{"formula": "monoclinic Cs3Cu8Se6", "sg": "C2/m", "case": "r²SCAN geometry, b < c < a setting", "xc": "HSE06 + Boltzmann transport with a constant relaxation time", "remark": "the same calculation in r2SCAN missed its lab check on Hall coefficients for a constant mean free path; the mean Hall coefficient's sign depends on the scattering that is assumed; so anisotropic that a polycrystal's value can lie far from the mean", "direction-averaged initial slope dρ_H/dB of the ordinary Hall resistivity at 295 K (negative if electron-like) [×10⁻¹⁰ m³/C]": -3.58}